Relaxed structures from a DFT study of Sc on Si's site at the Si core of the basal 30° Shockley partial in SiC (P63mc)

They can include metastable forms and reference structures, such as a clean host or a free molecule. Learned potentials proposed many of the starting structures, and made any amorphous part.

The defect in the dipole's cell (C448ScSi447, charge +1), relaxed in r2SCAN:
896
Lattice="19.1785 -20.1684 -0.681 18.2296 20.1684 0.7312 0 0 12.3107" pbc="T T T"
C 20.702 -0.313 0.023
Si 11.869 0.266 0.048
Si 17.145 0.312 0.036
Si 20.803 -2.203 0.138
C 15.397 -0.329 0.09
C 17.274 -17.955 0.187
Si 20.838 -17.333 0.193
C 20.888 -15.442 0.247
C 20.889 -5.355 0.24
Si 19.098 -4.73 0.229
C 19.042 -2.834 0.161
C 24.375 -2.801 0.2
Si 15.489 -2.219 0.195
Si 26.145 -2.158 0.164
C 15.554 -15.431 0.283
Si 19.116 -14.808 0.258
C 19.141 -12.913 0.289
C 24.502 -12.927 0.311
Si 15.588 -12.284 0.325
Si 20.926 -12.291 0.289
C 15.592 -10.402 0.325
C 20.93 -10.399 0.299
Si 17.369 -9.771 0.301
Si 22.712 -9.766 0.319
C 17.36 -7.878 0.282
C 22.701 -7.864 0.312
Si 15.581 -7.259 0.298
Si 20.914 -7.247 0.28
C 15.56 -5.375 0.271
Si 13.78 -4.755 0.312
Si 24.456 -4.702 0.275
C 13.741 -2.862 0.277
Si 10.25 -2.317 0.338
C 13.806 -12.898 0.366
C 10.258 -10.389 0.43
C 26.288 -10.404 0.379
Si 12.038 -9.771 0.377
Si 28.071 -9.766 0.444
C 12.033 -7.891 0.357
Si 10.253 -7.284 0.419
Si 26.276 -7.222 0.386
C 10.25 -5.413 0.422
C 26.26 -5.317 0.353
C 28.064 -7.849 0.468
Si 8.48 -4.784 0.497
C 8.488 -2.906 0.536
C 31.695 -5.363 0.593
Si 29.934 -4.688 0.574
Si 5.001 -2.221 0.65
Si 8.668 0.248 0.592
C 3.224 -2.845 0.665
Si 31.803 -2.2 0.723
C 5.076 -0.327 0.748
C 30.101 -2.857 0.787
C 31.894 -0.289 0.838
Si 3.328 0.312 0.775
Si 35.427 0.322 0.83
Si 30.164 0.38 0.902
C 3.427 2.203 0.872
Si 7.052 2.787 0.937
C 8.849 2.115 0.989
C 30.219 2.275 1.041
Si 33.748 2.849 0.957
C 7.091 4.685 0.994
Si 5.305 5.337 0.962
Si 7.113 7.859 1.037
Si 10.699 5.297 1.121
Si 32.025 5.385 1.07
C 10.691 7.212 1.121
Si 28.492 2.988 1.153
C 28.492 4.837 1.171
Si 26.71 5.431 1.249
C 26.708 7.302 1.238
Si 12.473 7.855 1.204
Si 28.488 7.91 1.177
C 12.465 9.756 1.212
Si 24.926 10.402 1.231
C 24.93 12.281 1.225
Si 12.48 12.919 1.244
C 24.998 2.257 1.336
C 12.498 4.684 1.259
C 23.181 4.755 1.332
Si 16.076 5.351 1.33
Si 21.401 5.376 1.35
C 16.054 7.246 1.285
C 21.384 7.265 1.314
Si 17.828 7.877 1.306
Si 23.151 7.901 1.29
C 17.82 9.765 1.293
C 23.15 9.778 1.27
Si 14.251 10.388 1.26
Si 19.597 10.4 1.294
C 14.26 12.287 1.28
C 19.607 12.292 1.301
Si 17.831 12.915 1.308
Si 23.16 12.91 1.271
C 17.859 14.805 1.338
C 23.177 14.791 1.301
Si 16.089 15.438 1.336
Si 21.413 15.431 1.337
C 14.342 2.19 1.425
C 19.707 2.216 1.439
Si 12.524 2.787 1.355
Si 17.915 2.838 1.433
Si 23.218 2.87 1.386
C 17.866 4.726 1.363
C 16.143 17.336 1.395
Si 17.931 17.963 1.413
C 23.344 -0.295 1.55
Si 19.805 0.322 1.547
Si 25.071 0.359 1.464
C 18.006 19.86 1.49
C 18.061 -0.321 1.583
Si 14.452 0.299 1.603
C 19.934 -17.959 1.718
Si 18.172 -17.328 1.736
C 16.39 -2.846 1.734
C 21.71 -2.823 1.702
Si 18.144 -2.211 1.689
Si 23.474 -2.186 1.699
C 12.664 -0.351 1.696
C 18.217 -15.439 1.792
Si 16.451 -14.802 1.823
Si 21.794 -14.816 1.795
C 21.818 -12.917 1.826
Si 18.253 -12.289 1.833
Si 23.607 -12.296 1.847
C 18.259 -10.401 1.838
Si 20.038 -9.769 1.835
C 14.693 -7.88 1.846
C 20.027 -7.873 1.821
Si 18.245 -7.253 1.815
C 18.221 -5.365 1.78
C 23.57 -5.339 1.815
Si 16.437 -4.739 1.793
Si 21.772 -4.721 1.774
C 27.228 -2.721 1.775
Si 12.827 -2.233 1.808
C 16.471 -12.911 1.855
Si 12.927 -12.269 1.917
C 12.928 -10.395 1.908
C 23.608 -10.399 1.864
Si 14.703 -9.768 1.867
Si 25.392 -9.766 1.909
C 25.381 -7.855 1.914
Si 12.913 -7.264 1.884
Si 23.592 -7.237 1.856
C 12.893 -5.379 1.867
Si 11.113 -4.757 1.944
Si 27.196 -4.667 1.881
Si 9.365 -9.773 1.978
C 9.363 -7.899 1.964
Si 7.59 -7.275 2.024
Si 28.965 -7.23 2.028
C 7.6 -5.401 2.046
C 28.975 -5.33 2.047
C 11.067 -2.832 1.951
Si 5.84 -4.749 2.106
Si 7.667 -2.258 2.117
Si 32.6 -4.719 2.156
C 5.879 -2.856 2.163
C 32.696 -2.822 2.249
Si 2.354 -2.209 2.215
Si 29.108 -2.166 2.151
C 7.828 -0.367 2.195
Si 34.467 -2.201 2.276
C 2.422 -0.314 2.292
Si 0.671 0.319 2.314
Si 6.028 0.287 2.276
C 29.291 -0.28 2.441
C 34.539 -0.303 2.363
Si 32.788 0.334 2.391
Si 27.653 0.554 2.37
C 6.127 2.175 2.443
Si 4.346 2.819 2.428
C 32.858 2.226 2.496
C 4.395 4.712 2.485
Si 9.782 2.727 2.619
Si 31.117 2.885 2.564
C 9.792 4.646 2.624
C 31.133 4.766 2.62
Si 8.002 5.309 2.557
C 8.009 7.221 2.581
Si 9.793 7.85 2.649
C 27.627 2.375 2.719
Si 29.379 5.43 2.698
C 29.377 7.3 2.71
C 9.787 9.756 2.674
Si 11.57 10.392 2.742
Si 25.856 2.93 2.835
C 25.83 4.795 2.808
Si 13.395 5.33 2.8
C 13.376 7.232 2.759
C 24.044 7.283 2.826
Si 15.155 7.866 2.811
Si 25.817 7.908 2.783
C 15.146 9.758 2.806
C 20.488 9.77 2.832
C 25.816 9.778 2.763
Si 16.927 10.394 2.829
Si 22.262 10.404 2.813
C 11.571 12.299 2.767
C 16.937 12.29 2.842
C 22.27 12.291 2.813
Si 15.158 12.914 2.828
Si 20.498 12.916 2.84
C 11.608 2.136 2.897
C 22.359 2.231 2.946
C 15.192 4.714 2.87
C 20.528 4.736 2.901
Si 18.743 5.362 2.895
Si 24.052 5.403 2.852
C 18.722 7.255 2.853
Si 20.493 7.887 2.85
C 15.191 14.806 2.861
C 20.521 14.801 2.87
Si 18.755 15.436 2.887
C 18.802 17.331 2.944
C 26.073 -0.247 3.031
C 17.038 2.207 2.981
Si 15.238 2.825 2.953
Si 20.573 2.85 2.963
C 15.404 -0.334 3.135
C 20.709 -0.31 3.11
Si 17.148 0.312 3.095
Si 22.452 0.34 3.065
C 19.044 -2.833 3.243
Si 20.805 -2.202 3.219
C 17.277 -17.955 3.269
Si 20.84 -17.333 3.269
C 20.889 -15.443 3.324
Si 19.117 -14.809 3.335
C 15.56 -5.376 3.346
C 20.889 -5.355 3.319
Si 19.098 -4.73 3.308
Si 24.476 -4.697 3.344
C 13.74 -2.866 3.333
C 24.451 -2.789 3.253
Si 15.488 -2.222 3.26
Si 26.247 -2.138 3.258
Si 11.792 0.256 3.296
C 15.557 -15.431 3.364
C 13.808 -12.898 3.446
C 19.141 -12.914 3.367
C 24.5 -12.926 3.388
Si 15.589 -12.284 3.402
Si 20.926 -12.291 3.366
C 15.592 -10.402 3.4
C 20.93 -10.4 3.377
Si 17.369 -9.771 3.377
Si 22.712 -9.767 3.397
C 12.033 -7.892 3.434
C 17.36 -7.879 3.358
C 22.7 -7.865 3.39
Si 15.581 -7.26 3.375
Si 20.913 -7.247 3.359
C 26.281 -5.301 3.418
Si 13.78 -4.757 3.384
C 10.257 -10.39 3.51
C 26.287 -10.408 3.456
Si 12.037 -9.772 3.453
Si 28.07 -9.773 3.523
C 28.064 -7.861 3.547
Si 10.253 -7.285 3.487
Si 26.283 -7.219 3.458
C 10.248 -5.416 3.493
Si 8.477 -4.79 3.585
Si 29.898 -4.705 3.613
C 8.476 -2.917 3.647
Si 10.229 -2.316 3.598
C 31.678 -5.347 3.667
C 3.226 -2.844 3.736
C 29.951 -2.804 3.709
Si 5.004 -2.221 3.719
Si 31.774 -2.196 3.771
C 5.085 -0.327 3.791
Si 3.333 0.312 3.833
Si 8.595 0.263 3.841
C 31.887 -0.293 3.921
Si 35.432 0.323 3.915
C 3.43 2.202 3.946
Si 30.16 0.365 3.957
Si 7.038 2.802 4.022
Si 33.753 2.85 4.038
Si 5.301 5.341 4.04
C 8.814 2.139 4.085
C 30.226 2.248 4.108
C 7.083 4.694 4.073
Si 7.112 7.857 4.114
C 10.22 -0.506 4.161
Si 28.51 2.949 4.216
Si 10.7 5.297 4.195
Si 32.028 5.385 4.15
C 10.691 7.212 4.197
C 12.504 4.689 4.33
C 28.49 4.806 4.254
Si 26.713 5.421 4.326
C 26.711 7.294 4.316
Si 12.473 7.853 4.281
Si 28.488 7.909 4.257
C 12.466 9.753 4.291
C 23.151 9.776 4.347
Si 14.25 10.39 4.338
Si 24.927 10.402 4.309
C 24.931 12.281 4.302
Si 12.474 12.923 4.32
Si 23.161 12.91 4.347
C 25.005 2.267 4.407
Si 12.537 2.797 4.426
C 17.865 4.725 4.441
C 23.185 4.755 4.408
Si 16.075 5.349 4.408
Si 21.402 5.377 4.426
C 16.053 7.245 4.363
C 21.386 7.265 4.392
Si 17.827 7.877 4.384
Si 23.153 7.899 4.367
C 17.82 9.765 4.371
Si 19.597 10.4 4.372
C 14.256 12.292 4.357
C 19.607 12.292 4.379
Si 17.831 12.915 4.386
C 17.861 14.804 4.418
C 23.178 14.792 4.374
Si 16.092 15.438 4.416
Si 21.414 15.432 4.412
Si 25.116 0.388 4.518
C 14.358 2.192 4.497
C 19.704 2.216 4.516
Si 17.912 2.837 4.511
Si 23.218 2.874 4.46
C 16.157 17.334 4.486
Si 17.939 17.963 4.499
C 23.391 -0.293 4.622
Si 19.797 0.322 4.625
C 18.01 19.86 4.576
C 18.043 -0.319 4.661
Si 14.536 0.298 4.665
C 19.938 -17.96 4.797
Si 18.176 -17.328 4.816
Si 21.779 -4.72 4.847
C 16.378 -2.842 4.812
C 21.736 -2.819 4.769
Si 18.135 -2.209 4.765
Si 23.512 -2.188 4.761
C 12.848 -0.366 4.752
C 18.219 -15.439 4.87
Si 16.453 -14.802 4.902
Si 21.792 -14.812 4.874
C 16.472 -12.91 4.933
C 21.817 -12.915 4.904
Si 18.254 -12.289 4.911
Si 23.606 -12.297 4.925
C 18.258 -10.402 4.916
C 23.608 -10.4 4.942
Si 14.707 -9.775 4.944
Si 20.037 -9.77 4.913
C 14.704 -7.893 4.924
C 20.025 -7.874 4.898
Si 18.242 -7.253 4.892
Si 23.594 -7.236 4.929
C 12.927 -5.418 4.945
C 18.216 -5.364 4.856
C 23.578 -5.336 4.884
Si 16.431 -4.737 4.87
C 27.197 -2.734 4.883
Si 12.872 -2.26 4.882
Si 12.926 -12.271 4.995
C 12.927 -10.396 4.986
Si 25.392 -9.767 4.984
C 9.366 -7.891 5.042
C 25.384 -7.853 4.986
Si 12.929 -7.285 4.961
Si 11.153 -4.837 5.019
Si 27.187 -4.675 4.966
C 11.167 -3.008 5.021
Si 9.366 -9.768 5.056
Si 7.589 -7.276 5.103
Si 28.963 -7.233 5.103
C 7.592 -5.405 5.126
C 28.972 -5.326 5.116
Si 5.831 -4.755 5.184
Si 32.587 -4.724 5.232
C 5.846 -2.87 5.243
Si 7.604 -2.25 5.199
Si 29.031 -2.183 5.194
C 32.646 -2.826 5.306
Si 2.365 -2.209 5.294
Si 34.447 -2.204 5.344
C 7.617 -0.358 5.296
C 2.443 -0.313 5.37
C 29.184 -0.274 5.445
C 34.529 -0.306 5.442
Si 0.682 0.318 5.393
Si 5.931 0.303 5.368
Si 32.781 0.331 5.467
C 6.103 2.188 5.524
Si 4.336 2.831 5.508
C 32.857 2.22 5.574
Si 31.118 2.873 5.638
C 4.389 4.72 5.563
Si 8.004 5.309 5.634
Si 9.8 2.74 5.687
C 9.798 4.652 5.701
C 31.131 4.754 5.696
C 8.009 7.219 5.659
Si 9.794 7.846 5.727
Si 27.622 0.538 5.755
C 27.603 2.335 5.786
Si 29.377 5.417 5.774
C 13.375 7.229 5.838
C 29.376 7.29 5.787
C 9.788 9.752 5.752
C 25.817 9.778 5.84
Si 11.57 10.391 5.82
C 11.57 12.301 5.844
C 10.245 -0.515 5.9
Si 25.829 2.932 5.92
C 25.829 4.79 5.888
Si 13.393 5.327 5.881
Si 24.049 5.403 5.931
C 18.723 7.255 5.93
C 24.045 7.282 5.905
Si 15.153 7.866 5.889
Si 20.493 7.887 5.927
Si 25.818 7.907 5.86
C 15.145 9.759 5.884
C 20.488 9.771 5.91
Si 16.926 10.395 5.907
Si 22.263 10.404 5.89
C 16.934 12.291 5.92
C 22.272 12.291 5.891
Si 15.155 12.915 5.906
Si 20.499 12.916 5.918
C 15.183 14.808 5.937
C 20.524 14.802 5.948
C 11.639 2.155 5.957
C 22.362 2.231 6.019
Si 15.234 2.824 6.034
Si 20.573 2.85 6.038
C 15.19 4.713 5.95
C 20.529 4.736 5.977
Si 18.744 5.362 5.971
Si 18.758 15.436 5.965
C 18.813 17.331 6.024
Si 22.461 0.34 6.134
C 17.035 2.207 6.062
C 15.395 -0.329 6.245
C 20.715 -0.311 6.175
C 26.06 -0.266 6.154
Si 11.869 0.266 6.203
Si 17.143 0.313 6.191
C 17.275 -17.956 6.346
Si 20.84 -17.332 6.349
C 19.044 -2.833 6.31
C 24.437 -2.795 6.334
Si 15.487 -2.218 6.349
Si 20.806 -2.202 6.284
C 15.556 -15.432 6.441
C 20.889 -15.442 6.403
Si 19.118 -14.808 6.414
C 19.141 -12.913 6.445
Si 20.926 -12.291 6.444
C 17.359 -7.879 6.438
Si 20.914 -7.248 6.433
C 15.559 -5.375 6.427
C 20.889 -5.355 6.39
Si 19.098 -4.73 6.381
Si 24.469 -4.706 6.423
C 13.74 -2.862 6.432
Si 26.228 -2.177 6.367
C 13.808 -12.9 6.521
C 24.501 -12.929 6.466
Si 15.589 -12.284 6.48
C 15.592 -10.402 6.48
C 20.93 -10.4 6.454
C 26.287 -10.41 6.532
Si 12.037 -9.772 6.533
Si 17.369 -9.771 6.456
Si 22.712 -9.768 6.473
C 12.032 -7.892 6.512
C 22.7 -7.866 6.463
Si 15.58 -7.26 6.453
Si 26.28 -7.227 6.535
C 26.273 -5.312 6.495
Si 13.779 -4.755 6.467
Si 10.25 -2.317 6.493
C 10.257 -10.392 6.585
Si 28.069 -9.775 6.6
C 28.062 -7.864 6.622
Si 10.253 -7.284 6.574
C 10.25 -5.413 6.578
C 31.671 -5.346 6.747
Si 8.48 -4.784 6.652
Si 29.888 -4.707 6.684
C 8.488 -2.906 6.691
C 29.922 -2.796 6.722
Si 8.669 0.248 6.747
C 3.227 -2.845 6.822
Si 5.003 -2.221 6.806
Si 31.751 -2.204 6.842
C 5.077 -0.327 6.904
Si 3.329 0.312 6.932
C 31.848 -0.299 6.983
Si 35.427 0.322 6.991
Si 30.128 0.369 7.046
C 3.428 2.203 7.028
C 8.849 2.115 7.144
Si 7.052 2.787 7.092
Si 33.751 2.849 7.116
C 7.091 4.684 7.149
Si 5.304 5.336 7.117
C 30.211 2.244 7.181
Si 32.027 5.383 7.226
Si 7.112 7.856 7.191
Si 28.5 2.938 7.316
C 28.479 4.791 7.329
Si 10.698 5.297 7.277
C 10.691 7.212 7.277
Si 28.487 7.908 7.333
C 12.498 4.684 7.414
Si 26.706 5.419 7.408
C 16.053 7.246 7.439
C 26.71 7.291 7.394
Si 12.473 7.853 7.36
Si 23.153 7.899 7.445
C 12.465 9.753 7.368
C 17.819 9.765 7.448
C 23.151 9.776 7.424
Si 14.249 10.39 7.416
Si 19.597 10.4 7.449
Si 24.926 10.401 7.386
C 14.254 12.293 7.435
C 24.93 12.28 7.38
Si 12.471 12.923 7.4
Si 23.16 12.91 7.427
C 24.995 2.264 7.491
Si 12.524 2.787 7.511
Si 23.209 2.874 7.541
C 17.866 4.726 7.518
C 23.182 4.755 7.487
Si 16.076 5.351 7.485
Si 21.399 5.377 7.505
C 21.385 7.265 7.469
Si 17.827 7.877 7.462
C 19.606 12.292 7.456
Si 17.83 12.915 7.463
C 17.859 14.804 7.493
C 23.178 14.791 7.457
Si 16.088 15.437 7.492
Si 21.415 15.431 7.493
Si 25.085 0.386 7.636
C 14.341 2.19 7.58
C 19.706 2.216 7.591
Si 17.915 2.838 7.587
C 16.149 17.334 7.551
Si 17.935 17.963 7.57
C 18.007 19.86 7.649
C 18.059 -0.321 7.733
C 23.367 -0.296 7.696
Si 19.804 0.321 7.697
C 21.708 -2.822 7.837
Si 18.144 -2.211 7.84
Si 23.471 -2.194 7.83
Si 14.451 0.299 7.758
C 19.934 -17.959 7.874
Si 18.173 -17.327 7.893
C 18.218 -15.438 7.947
C 18.221 -5.365 7.933
Si 16.437 -4.739 7.947
Si 21.77 -4.723 7.921
C 16.39 -2.846 7.887
C 12.663 -0.351 7.851
Si 16.452 -14.802 7.979
Si 21.795 -14.816 7.951
C 16.472 -12.911 8.01
C 21.818 -12.918 7.981
Si 18.254 -12.289 7.988
Si 23.606 -12.298 8.002
C 18.259 -10.401 7.993
C 23.606 -10.401 8.019
Si 14.702 -9.77 8.022
Si 20.038 -9.769 7.99
C 14.693 -7.881 8.002
C 20.027 -7.873 7.975
Si 12.913 -7.264 8.039
Si 18.245 -7.253 7.969
Si 23.591 -7.241 8.004
C 12.893 -5.379 8.023
C 23.568 -5.344 7.957
Si 27.176 -4.69 8.047
C 27.172 -2.752 7.966
Si 12.827 -2.233 7.964
Si 12.926 -12.273 8.07
C 12.926 -10.398 8.063
Si 9.364 -9.772 8.133
Si 25.39 -9.77 8.06
C 9.363 -7.899 8.119
C 25.379 -7.863 8.06
Si 11.113 -4.757 8.1
C 11.067 -2.832 8.107
Si 7.59 -7.275 8.179
Si 28.961 -7.235 8.178
C 7.6 -5.401 8.201
C 28.963 -5.336 8.184
Si 5.841 -4.749 8.261
Si 32.587 -4.722 8.311
C 5.88 -2.856 8.319
Si 7.668 -2.258 8.273
Si 29.024 -2.21 8.263
C 32.66 -2.822 8.366
Si 2.354 -2.209 8.37
Si 34.447 -2.204 8.412
C 7.829 -0.367 8.351
C 2.423 -0.314 8.448
Si 6.028 0.287 8.432
C 29.147 -0.286 8.526
C 34.515 -0.304 8.512
Si 0.672 0.319 8.47
Si 32.758 0.331 8.547
C 6.128 2.175 8.599
C 32.848 2.221 8.647
Si 4.347 2.819 8.584
C 4.396 4.712 8.641
Si 31.11 2.878 8.721
Si 8.002 5.308 8.713
C 8.008 7.22 8.737
Si 9.782 2.727 8.775
C 9.793 4.645 8.78
C 31.129 4.758 8.767
Si 9.793 7.849 8.806
C 9.786 9.755 8.831
Si 27.598 0.521 8.922
C 27.591 2.324 8.88
Si 29.373 5.417 8.853
C 13.376 7.232 8.915
C 29.375 7.29 8.86
Si 25.816 7.907 8.938
C 25.816 9.777 8.917
Si 11.57 10.392 8.897
C 11.569 12.299 8.923
Si 25.82 2.929 9.012
C 15.192 4.714 9.025
C 25.825 4.79 8.968
Si 13.395 5.33 8.955
Si 18.743 5.363 9.049
Si 24.047 5.402 9.011
C 18.722 7.255 9.008
C 24.043 7.282 8.983
Si 15.154 7.867 8.966
Si 20.492 7.887 9.005
C 15.145 9.759 8.961
C 20.487 9.771 8.987
Si 16.926 10.395 8.985
Si 22.262 10.404 8.967
C 16.935 12.291 8.997
C 22.27 12.29 8.968
Si 15.155 12.914 8.984
Si 20.498 12.915 8.995
C 15.184 14.807 9.013
C 20.521 14.801 9.025
Si 18.754 15.436 9.042
C 11.608 2.136 9.053
C 17.039 2.206 9.135
C 22.355 2.23 9.098
Si 15.238 2.825 9.108
Si 20.57 2.85 9.116
C 20.527 4.736 9.055
C 18.803 17.33 9.099
C 26.015 -0.278 9.221
Si 17.148 0.311 9.248
Si 22.442 0.336 9.216
C 15.404 -0.334 9.289
C 20.701 -0.313 9.252
C 17.272 -17.955 9.421
Si 20.84 -17.333 9.425
C 19.041 -2.834 9.393
C 24.368 -2.802 9.381
Si 15.489 -2.222 9.414
Si 20.802 -2.204 9.366
Si 26.144 -2.199 9.427
C 15.554 -15.432 9.516
C 20.89 -15.442 9.48
Si 19.117 -14.808 9.491
C 19.141 -12.913 9.522
C 24.5 -12.925 9.544
Si 20.927 -12.291 9.522
C 20.93 -10.399 9.532
Si 17.369 -9.771 9.533
C 17.36 -7.879 9.514
C 22.701 -7.865 9.543
Si 15.582 -7.26 9.53
Si 20.914 -7.247 9.512
C 15.561 -5.376 9.501
C 20.889 -5.355 9.47
Si 13.781 -4.757 9.54
Si 19.098 -4.73 9.461
Si 24.453 -4.708 9.493
C 13.741 -2.866 9.488
Si 11.793 0.256 9.452
C 13.807 -12.899 9.597
Si 15.588 -12.284 9.556
C 15.592 -10.402 9.555
C 26.287 -10.405 9.612
Si 12.037 -9.772 9.608
Si 22.712 -9.768 9.551
C 12.033 -7.892 9.589
Si 10.253 -7.285 9.642
Si 26.274 -7.234 9.608
C 10.248 -5.416 9.648
C 26.253 -5.339 9.557
C 10.257 -10.39 9.662
Si 28.071 -9.767 9.681
C 28.064 -7.851 9.705
Si 8.477 -4.79 9.741
Si 29.907 -4.704 9.736
C 30.011 -2.862 9.668
C 31.682 -5.362 9.824
C 8.476 -2.917 9.802
Si 10.23 -2.316 9.754
C 3.225 -2.844 9.892
Si 5.003 -2.221 9.875
Si 31.744 -2.208 9.903
C 5.086 -0.327 9.947
Si 3.333 0.312 9.988
Si 8.596 0.263 9.997
C 31.835 -0.295 10.062
Si 35.424 0.322 10.064
C 3.43 2.202 10.102
Si 30.106 0.385 10.187
C 8.814 2.139 10.241
Si 7.038 2.803 10.177
Si 33.746 2.849 10.192
C 7.083 4.695 10.229
Si 5.301 5.342 10.196
C 10.22 -0.506 10.316
C 30.206 2.268 10.252
Si 32.025 5.383 10.302
Si 7.112 7.859 10.27
Si 28.482 2.947 10.416
C 28.48 4.806 10.403
Si 10.7 5.297 10.351
C 10.691 7.212 10.353
Si 12.473 7.854 10.438
Si 28.486 7.91 10.409
C 12.465 9.756 10.447
C 12.504 4.689 10.485
Si 26.706 5.425 10.488
C 16.053 7.245 10.517
C 21.384 7.266 10.546
C 26.708 7.297 10.471
Si 17.827 7.877 10.539
Si 23.151 7.901 10.523
C 17.819 9.765 10.526
C 23.15 9.778 10.501
Si 14.25 10.389 10.494
Si 19.597 10.4 10.527
Si 24.926 10.403 10.463
C 14.257 12.287 10.513
C 19.606 12.292 10.534
C 24.931 12.282 10.457
Si 12.477 12.92 10.478
Si 17.83 12.915 10.541
Si 23.16 12.91 10.502
C 23.177 14.792 10.529
C 24.985 2.261 10.571
Si 12.537 2.797 10.582
Si 23.209 2.872 10.619
C 17.865 4.725 10.596
C 23.178 4.756 10.565
Si 16.075 5.349 10.563
Si 21.399 5.377 10.582
C 17.858 14.804 10.571
Si 16.087 15.437 10.568
Si 21.414 15.432 10.567
C 16.142 17.334 10.627
Si 17.93 17.963 10.647
Si 25.066 0.37 10.717
C 14.359 2.192 10.653
C 19.704 2.215 10.671
Si 17.913 2.836 10.666
C 18.003 19.86 10.725
C 18.042 -0.32 10.815
C 23.341 -0.295 10.764
Si 14.537 0.298 10.82
Si 19.795 0.32 10.777
C 19.936 -17.96 10.95
C 21.709 -2.824 10.925
Si 18.137 -2.21 10.921
Si 23.473 -2.19 10.915
C 12.849 -0.366 10.908
Si 18.173 -17.328 10.969
C 18.217 -15.439 11.024
Si 21.791 -14.812 11.029
Si 18.244 -7.253 11.047
C 18.218 -5.364 11.012
C 23.571 -5.339 11.042
Si 16.433 -4.737 11.026
Si 21.772 -4.722 11.004
C 16.379 -2.842 10.967
C 26.908 -2.83 10.974
Si 12.873 -2.26 11.037
Si 16.451 -14.802 11.056
C 16.471 -12.91 11.087
C 21.817 -12.915 11.059
Si 12.926 -12.269 11.147
Si 18.253 -12.288 11.066
Si 23.606 -12.296 11.081
C 12.928 -10.394 11.14
C 18.258 -10.401 11.071
C 23.607 -10.4 11.098
Si 14.708 -9.774 11.1
Si 20.038 -9.769 11.068
Si 25.391 -9.766 11.141
C 14.705 -7.893 11.079
C 20.027 -7.872 11.054
C 25.381 -7.856 11.144
Si 12.93 -7.284 11.117
Si 23.593 -7.237 11.086
C 12.927 -5.418 11.1
Si 27.115 -4.677 11.107
Si 9.366 -9.768 11.211
C 9.366 -7.891 11.197
Si 11.154 -4.837 11.174
C 11.168 -3.008 11.176
Si 7.589 -7.276 11.258
Si 28.961 -7.197 11.263
C 7.592 -5.405 11.282
C 28.963 -5.261 11.276
Si 5.831 -4.755 11.339
Si 32.589 -4.725 11.386
C 5.846 -2.87 11.398
C 32.644 -2.825 11.45
Si 7.604 -2.251 11.355
Sc 28.942 -2.265 11.415
Si 2.36 -2.209 11.447
Si 34.439 -2.205 11.49
C 7.617 -0.358 11.451
C 2.441 -0.313 11.523
Si 0.679 0.318 11.544
Si 5.931 0.303 11.523
C 34.523 -0.305 11.585
Si 32.771 0.33 11.62
C 29.185 -0.121 11.702
C 6.103 2.188 11.679
C 32.848 2.223 11.723
Si 4.336 2.831 11.664
C 4.389 4.72 11.719
Si 9.801 2.741 11.842
Si 31.106 2.88 11.801
C 31.129 4.762 11.846
Si 8.004 5.31 11.79
C 8.009 7.222 11.815
C 9.798 4.653 11.857
Si 29.376 5.429 11.925
C 29.377 7.299 11.935
Si 9.794 7.849 11.883
C 9.787 9.755 11.908
C 27.576 2.396 11.954
C 25.815 4.808 12.044
Si 13.393 5.327 12.036
C 13.375 7.229 11.993
Si 15.154 7.865 12.044
Si 25.815 7.911 12.016
C 15.146 9.757 12.039
C 25.817 9.781 11.995
Si 11.567 10.397 11.975
Si 22.262 10.405 12.046
C 11.565 12.31 12.002
C 22.271 12.292 12.046
C 10.246 -0.515 12.055
C 11.639 2.155 12.112
Si 25.827 2.946 12.077
C 15.19 4.713 12.106
C 20.528 4.736 12.133
Si 18.743 5.362 12.127
Si 24.044 5.41 12.088
C 18.722 7.255 12.085
C 24.04 7.289 12.06
Si 20.492 7.887 12.083
C 20.488 9.771 12.065
Si 16.927 10.394 12.062
C 16.936 12.29 12.075
Si 15.157 12.914 12.062
Si 20.498 12.916 12.073
C 15.186 14.807 12.091
C 20.523 14.802 12.103
Si 18.755 15.436 12.119
C 25.946 -0.278 12.236
C 17.037 2.206 12.218
C 22.357 2.23 12.179
Si 15.235 2.824 12.189
Si 20.573 2.849 12.195
C 18.806 17.331 12.175
Si 22.444 0.335 12.292
Si 27.595 0.574 12.307
